Computed values

optB88-vdW//rev-vdW-DF2 gives N(CH3)2-precovered (3.6 nm⁻²), Si-terminated CoSi2(111) with adsorbed SiH3N(CH3)2 (lateral cell area: 1.12 nm²) (remark: the same calculation in rev-vdW-DF2 missed its lab check on clean surfaces; it binds differently on the clean surface) a coverage-induced change in adsorption energy from the clean surface (positive if weaker) of 0.44 eV.

PBE0-D3(BJ) gives the gas-phase reaction Ir(EtCp)(chd) + H2 → IrH(chd) + EtCpH (chd: 1,3-cyclohexadiene) (remark: not checked against measurements; the saddle lies below the separated products; oxidative addition wasn't searched) an enthalpy of activation at 298 K (one step, relative to separated reactants) of 148.2 kJ mol⁻¹ and a ΔS_act at 298 K, 1 bar (one step, reactants at infinite separation) of -112 J/(mol K).

DFT (PBEsol) predicts that layered hexagonal (held flat) GaN with Zn on 8.33% of the cation sites and Hf on 8.33% of the cation sites (stress-free, one quasi-random Ga40Zn4Hf4N48 cell) (remark: not checked against measurements) has an energy relative to the wurtzite phase of 344.5 meV per formula unit.

r2SCAN meta-GGA gives an O atom (bonded to 1 In, 1 Ga and 2 Zn; 3.04 Å from the defect) at interstitial H (charge -1; as a hydroxyl; nearest metals Ga at 2.3 Å, Zn at 2.6 Å, In at 2.8 Å, In at 2.8 Å and Zn at 2.9 Å) in low-density a-InGaZnO4 (ρ = 5.53 g/cm³) (remark: not checked against measurements; a learned potential made the glass; it may ionize in a larger cell; metals trap two of the electrons, and in HSE06 such forms are almost never as stable as charge +1; includes a lasting rearrangement of the glass; without the cell's charged background, about 0.2 eV higher per unit of positive charge; with the core hole its sign may differ) an initial-state contribution to the O 1s binding energy shift from the average over O atoms in the defect-free film of 0.28 eV and an O 1s BE shift (initial state only, same atom, defective minus pristine) of 0.21 eV.

detailed balance with unit sticking on r2SCAN+rVV10//rev-vdW-DF2 gives Zn adatom on Co(0001) (remark: the same calculation in rev-vdW-DF2 missed its lab check on binding energies) a desorption rate constant at 200 °C, log10(k/s⁻¹) of -4.6, a desorption rate constant at 300 °C, log10(k/s⁻¹) of -1.5 and a desorption rate constant at 400 °C, log10(k/s⁻¹) of 0.8.

r2SCAN on r2SCAN+rVV10 geometries gives an O atom (in O3Ru; bonded to Ru, and to 3 Cu of the surface; one of 2 alike) of the adsorbed product of the step RuO4 → RuO3* + O* on bare (111)-oriented copper surface (adsorbate coverage of 1.14 per nm²) (remark: the product may have lower forms) a ground-state q_Bader(O) of -0.96 e, an atoms-in-molecules (AIM) charge on O with the core vacancy present and its charge counted of -0.70 e and an adsorbate's uptake of Bader electrons in response to core ionisation (overstates the charge transfer) of 0.83.

r2SCAN + T-matrix and Boltzmann transport gives Al in an interstitial position in AsGa (+3 charge state, 1 × 10²⁰ defects per cm³, excluding phonon scattering by free carriers) (remark: this method missed its lab check on dopants that give free carriers; the defect's scattering is probably a little low) a reduction in lattice thermal conductivity at 300 K of 38 % and a Δ(1/κ) at 300 K of 15 m K/kW.

PBEsol on rescaled r2SCAN geometries (VASP) gives As on P's site at the intrinsic stacking fault on (111) in GaP [F-43m] (charge 0, relative to its site in the bulk) (remark: not checked against measurements) an E_site (hexagonal stacking, 0.4 Å from the fault midplane toward the anion face) of -0.008 eV and a relative energy of the site with local hexagonal stacking 2.8 Å from the fault midplane on the cation-face side of -0.008 eV.

optB88-vdW//rev-vdW-DF2 gives the reaction SiH3I* → SiH2I* + H* on Si-terminated NiSi2(111) (remark: not checked against measurements) a surface reaction energy ΔE, each adsorbate in its own cell of -0.79 eV.

r2SCAN ΔSCF on r2SCAN+rVV10 geometries gives an O atom (in a molecule with no bond to the surface; bonded to C and Si; accepting an H bond from O) of intact adsorbed SiMe3(OMe) on am-SiO2 with a surface OH concentration of 4.1 per nm² (adsorbate coverage of 0.69 per nm²) (remark: not checked against measurements; one small patch, and a learned potential made the glass; the surface is metastable, as it has a lower form) a core-level O 1s binding-energy shift (relative to O bonded to C and Si in gaseous SiMe3(OMe)) of 0.12 eV, an initial-state part of the O 1s shift (relative to O bonded to C and Si in gaseous SiMe3(OMe)) of 1.05 eV and a final-state (screening) part of the O 1s shift (relative to O bonded to C and Si in gaseous SiMe3(OMe)) of -0.93 eV.

ωB97M-V//ωB97X-D3(BJ) predicts that the gas-phase dissociation AlEt2⁺ → AlEt + C2H5⁺ (remark: not checked against measurements) has a dissociation energy at 0 K of 3.64 eV.

r2SCAN with HSE06 band edges gives H incorporated on the O sublattice in Al2MgO4 spinel (under the most favourable growth conditions for the dopant, Δμ_H = -0.71 eV and Δμ_O = -5.61 eV relative to the elemental phases) (remark: not checked against measurements) a defect formation energy at the valence band maximum (q = +1) of -3.50 eV, a defect formation energy at the valence band maximum (q = -1) of 9.81 eV and a formation energy for EF in the middle of the band gap of 0.09 eV.

r2SCAN ΔSCF on r2SCAN+rVV10 geometries gives a P atom (bonded to 3 O and C) of gaseous butylphosphonic acid (BuPO3H2) (isolated, in vacuum) a P 2p3/2 BE (vs. E_vac, one-point calibration to experiment) of 139.25 eV, a phosphorus 2p3/2 core-electron binding energy shift (ΔCEBE) from P bonded to 3 H in gaseous PH3 of 2.21 eV, a P 2p3/2 CLS in the initial-state approximation, relative to P bonded to 3 H in an isolated PH3 molecule of 2.40 eV and a final-state contribution to the P 2p3/2 core-level shift relative to P bonded to 3 H in gas-phase PH3 of -0.19 eV.

r2SCAN+rVV10 predicts that the reaction GeH3* → GeH2* + H* (decomposition of an adsorbed fragment; the group's H moves to a surface Si atom that is three or more bonds from its site, and its Ge atom bonds to a surface Si atom that is two bonds from its site) at the two atoms of one dimer (Si-GeH3 and Si-H) on otherwise bare Si(001)-(2×1) with one C atom immediately beneath the site (lateral cell area of 2.36 nm²) (remark: other bonds change too) has a zero-point correction to the activation barrier of -0.08 eV and a zero-point correction to ΔE_rxn of 0.03 eV.

r2SCAN-D4//PBE0-D3(BJ) gives the gas-phase reaction Rh(MeCp)(chd) → Rh(MeCp) + chd (chd: 1,3-cyclohexadiene) (remark: not checked against measurements) a ΔHr(T = 298 K) of 354.2 kJ mol⁻¹.

r2SCAN-D4//ωB97X-D3(BJ) predicts that gaseous LaI3 (name: lanthanum triiodide) (remark: not checked against measurements; probably a little low, as the bonds to iodine come out too short) has a vertical electron affinity (VEA) of 1.70 eV and an anion vertical electron detachment energy (VEDE) of 1.88 eV.

DFT (PBEsol) predicts that silicon at the coincidence-lattice interface of molybdenum (110) with the oxygen-terminated (0001) face of α-quartz SiO2 (one impurity atom per 1.19 nm², near-coincidence match of 17:6 surface cells, in-plane rotation 4.7°, misfit accommodated by straining SiO2 -0.9% and -4.3%) (remark: the same calculation in r2SCAN missed its lab check; an idealized interface, with no sites tried inside the SiO2; the partner has distorted; the conductor would break within itself first; the fracture surfaces are metastable; the bare oxygen-rich face may have a lower form) has a change in ideal work of separation per segregant atom, Rice-Wang thermodynamic model, segregant on the Mo fracture surface (negative if embrittling) of -0.63 eV.

ωB97M-V/SMD//B3LYP-D4 predicts that the third transition state in the aqueous cleavage of the Si-O bond of SiF3-OAs(OH)2 (a cluster model of arsenic-doped oxide) by HF with H3O⁺ (3 further explicit waters, etchant at 1 mol/L, its parts already together, associative path; at this point: Si-O forms) has a Si-O Wiberg bond order (bond to the leaving group) of 0.54, an IAO partial charge of the central Si of 2.05 e, an IAO atomic charge on the departing O atom of -0.77 e and a Wiberg bond index of the forming Si–O bond of 0.05.

r2SCAN ΔSCF predicts that a Zn atom (neighbours O at 1.96, 1.96 and 2.08 Å; H at 1.67 Å; nearest metal Zn at 2.76 Å; 1.67 Å from the defect) at an O vacancy holding two H (charge +2; as one H on metal and a hydroxyl; the missing O was bonded to 1 In and 3 Zn; nearest metals Zn at 2.0 Å, Zn at 2.3 Å, Zn at 2.4 Å, In at 2.4 Å and Zn at 3.2 Å) in amorphous In-Zn oxide (In:Zn = 1:3) (remark: not checked against measurements; a learned potential made the glass; without the cell's charged background, about 0.2 eV higher per unit of positive charge) has a Zn 2p binding energy relative to the average for zinc in the defect-free film of 0.46 eV.

ωB97M-V//r2SCAN+rVV10 predicts that the reaction ZrI2* + F* + SiI4(g) → ZrI3* + SiFI3(g) at a top Zr atom (originally bonded to 6 F) on β-ZrF4(100) surface (A = 1.54 nm² per surface cell) (remark: not checked against measurements) has a ligand uptake energy (negative = exothermic) of 0.78 eV.

ωB97M-V/C-PCM//B3LYP-D4 predicts that the aqueous oxidation of the Si-Si bond of SiF-Si at a corner of a ten-atom cage cut from silicon and capped with H, as on a (111) face (a cluster model of silicon) by peracetic acid (microsolvated by 3 additional H2O, c(etchant) = 1 mol/L, oxidation in multiple steps) (remark: this method missed its lab check; the change with temperature is unreliable) has a per-bond log10 TST rate (rate in s⁻¹) for 1 M etchant at T = 80 °C of -4.6.

scalar-relativistic r2SCAN predicts that a single gas-phase pair of neutral Ag and Te atoms (lowest electronic state found, unrestricted calculation) has an expectation value of the total spin-squared operator S² at r = 0.35 Å of 3.76, an expectation value of the total spin-squared operator S² at r = 0.4 Å of 3.76, an expectation value of the total spin-squared operator S² at r = 0.45 Å of 0.76, an expectation value of the total spin-squared operator S² at r = 0.5 Å of 0.75, an expectation value of the total spin-squared operator S² at r = 0.6 Å of 0.75 and an expectation value of the total spin-squared operator S² at r = 0.7 Å of 0.76.

ωB97M-V//r2SCAN+rVV10 predicts that the reaction Al(CH3COO)* + CH3COOH(g) → Al(CH3COO)2* + H* (on O) at a top Al atom (originally bonded to 3 O) on clean (0001) facet of α-Al2O3 (A = 1.37 nm² per surface cell) (remark: not checked against measurements) has a ligand uptake energy (negative = exothermic) of -3.72 eV.

HSE06-D3//r2SCAN+rVV10 gives BMe3 adsorbed on bare Si(100), with buckled dimers (p(2×2)) (coverage 0.85 per nm², reacted: split into BC2H6 (on Si) and CH3 (on Si), 1 B-C bond opened) (remark: the same calculation in r2SCAN+rVV10 missed its lab check; other products may be lower) a reactive adsorption energy from the gas (negative if exothermic) of -2.19 eV.